With LAK, we obtain for MgAlScCd [I4/mmm, #139] a calculated band gap of 0.00 eV.